Q: What does RPBE//rev-vdW-DF2 give for the elementary step C2H2* → CHC* + H* on Si-terminated MoSi2(10-11) (hexagonal phase) (remark: not checked against measurements)?
A: The reaction energy with each species adsorbed separately is 0.32 eV.

Task: estimate the rev-vdW-DF2//r2SCAN+rVV10 result for the reaction O-H* + MoO2Cl2 → O-MoO2Cl* + HCl at a full inhibitor layer of butylphosphonic acid (bound by BuPO3H2 + OH* → PC4H10O3* + H2O; 0.7 per nm²) on methylated a-SiO2 slab modeling SiOCH, bearing 2.8 Si-CH3 groups and 1.4 OH groups per nm² (1.45 nm² of surface per supercell) (remark: not checked against measurements; one patch of a glass that a learned potential made; the slab may have a lower form).
Answer: E(adsorbed products) − E(separated reactants) 0.31 eV